{"compound": "t-phase Hf₀.₅Zr₀.₅O₂ (P42/nmc) with 6.25% La (cation-site basis) and 1.56% compensating O vacancies (O-site basis)", "system": "on a (111) polar-phase template at +2% epitaxial strain, in its own energetically favored orientation, one Hf₁₅Zr₁₅La₂O₆₃ quasirandom configuration", "method": "r²SCAN+rVV10", "remark": "the tetragonal cell is distorted, and is tetragonal only on average", "CN_eff(O)": 3.2, "d_mean(O), bond length [Å]": 2.144}
{"compound": "Y/Nb co-doped orthorhombic Pbcn HfO₂ with 6.25% Y and 6.25% Nb on the cation sites", "system": "fully relaxed, single Hf₂₈Y₂Nb₂O₆₄ SQS", "method": "r²SCAN+rVV10", "CN_eff(O)": 2.9, "d_mean(O), bond length [Å]": 2.077}
{"compound": "Ge-substituted Pca2₁ Hf₀.₅Zr₀.₅O₂, 6.25% of cation sites", "system": "on a (001) polar-phase template at +3% epitaxial strain, in its own energetically favored orientation, one Hf₁₅Zr₁₅Ge₂O₆₄ quasirandom configuration", "method": "r²SCAN+rVV10", "remark": "the best-oriented polar phase is strongly distorted", "CN_eff(O)": 3.0, "d_mean(O), bond length [Å]": 2.099}
{"compound": "Si:Hf₀.₅Zr₀.₅O₂ in the antipolar Pbca phase, 6.25 cation% Si", "system": "on a (111) polar-phase template at 0% epitaxial strain, in its own energetically favored orientation, one Hf₁₅Zr₁₅Si₂O₆₄ quasirandom configuration", "method": "r²SCAN+rVV10", "CN_eff(O)": 3.1, "d_mean(O), bond length [Å]": 2.088}
{"compound": "dual cation-doped m-ZrO₂ (P21/c) with Al on 3.12% and Sc on 3.12% of cation sites and charge-compensating vacancies on 1.56% of O sites", "system": "fully relaxed, single Zr₃₀AlScO₆₃ SQS", "method": "r²SCAN+rVV10", "CN_eff(O)": 3.4, "d_mean(O), bond length [Å]": 2.130}
{"compound": "polar orthorhombic (Pca21) Hf₀.₅Zr₀.₅O₂ with Ca on 3.12% of the cation sites and compensating vacancies on 1.56% of the O sites", "system": "film orientation (001), +2% biaxial strain, Zr₁₆Hf₁₅CaO₆₃ simulation cell, one quasi-random structure", "method": "r²SCAN+rVV10", "CN_eff(O)": 3.3, "d_mean(O), bond length [Å]": 2.149}
{"compound": "HfO₂ (polar orthorhombic, No. 29) doped with Gd and Ta on 6.25% and 6.25% of the cation sites respectively", "system": "fully relaxed, single Hf₂₈Gd₂Ta₂O₆₄ SQS", "method": "r²SCAN+rVV10", "CN_eff(O)": 3.4, "d_mean(O), bond length [Å]": 2.129}
{"compound": "antipolar o-HfO₂ (Pbca) containing 3.12% La and 3.12% Sc on a cation basis plus compensating V_O on 1.56% of the O sublattice", "system": "fully relaxed, single Hf₃₀LaScO₆₃ SQS", "method": "r²SCAN+rVV10", "CN_eff(O)": 3.4, "d_mean(O), bond length [Å]": 2.132}
{"compound": "germanium-doped, cation-deficient Zn₀.₆₇Mg₀.₃₃O, hexagonal BN-like polymorph with planarity enforced, 2.08% dopant and 2.08% compensating vacancies on cation sites", "system": "fully relaxed, single Zn₃₀Mg₁₆GeO₄₈ SQS", "method": "r²SCAN+rVV10", "CN_eff(O)": 4.5, "d_mean(O), bond length [Å]": 2.023}
{"compound": "polar orthorhombic (Pca21) Hf0.5Zr0.5O2 with Ga on 6.25% of the cation sites and compensating vacancies on 1.56% of the O sites", "system": "(001) film at -2% biaxial strain, one quasi-random Hf15Zr15Ga2O63 cell", "method": "r²SCAN+rVV10", "CN_eff(O)": 3.4, "d_mean(O), bond length [Å]": 2.109}
{"compound": "polar orthorhombic (Pca21) Hf₀.₅Zr₀.₅O₂ with Gd on 6.25% of the cation sites and compensating vacancies on 1.56% of the O sites", "system": "film orientation (111), -3% biaxial strain, Hf₁₅Zr₁₅Gd₂O₆₃ simulation cell, one quasi-random structure", "method": "r²SCAN+rVV10", "CN_eff(O)": 3.4, "d_mean(O), bond length [Å]": 2.119}
{"compound": "polar orthorhombic (Pca21) HfO2 with Sc on 6.25% of the cation sites and Nb on 6.25% of the cation sites", "system": "stress-free, one quasi-random Hf28Sc2Nb2O64 cell", "method": "r²SCAN+rVV10", "CN_eff(O)": 3.4, "d_mean(O), bond length [Å]": 2.123}
{"compound": "Ce:Hf₀.₅Zr₀.₅O₂ in the antipolar Pbca phase, 6.25 cation% Ce", "system": "on a (001) polar-phase template at -3% epitaxial strain, in its own energetically favored orientation, one Hf₁₅Zr₁₅Ce₂O₆₄ quasirandom configuration", "method": "r²SCAN+rVV10", "CN_eff(O)": 3.4, "d_mean(O), bond length [Å]": 2.140}
{"compound": "polar orthorhombic (Pca21) Hf₀.₅Zr₀.₅O₂ with Cd on 3.12% of the cation sites and compensating vacancies on 1.56% of the O sites", "system": "fully relaxed, single Zr₁₆Hf₁₅CdO₆₃ SQS", "method": "r²SCAN+rVV10", "CN_eff(O)": 3.4, "d_mean(O), bond length [Å]": 2.137}
{"compound": "t-phase Hf₀.₅Zr₀.₅O₂ (P42/nmc) with 6.25% Al (cation-site basis) and 1.56% compensating O vacancies (O-site basis)", "system": "on a (001) polar-phase template at +1% epitaxial strain, in its own energetically favored orientation, one Hf₁₅Zr₁₅Al₂O₆₃ quasirandom configuration", "method": "r²SCAN+rVV10", "remark": "the tetragonal cell is distorted, and is tetragonal only on average", "CN_eff(O)": 3.1, "d_mean(O), bond length [Å]": 2.102}
{"compound": "sphalerite-structure Al₀.₆₇Sc₀.₃₃N substituted with oxygen on 12.5% of the anion sites and compensating metal vacancies on 4.17% of the cation sites", "system": "fully relaxed, single Al₃₀Sc₁₆N₄₂O₆ SQS", "method": "r²SCAN+rVV10", "CN_eff(O)": 2.6, "d_mean(O), bond length [Å]": 1.871}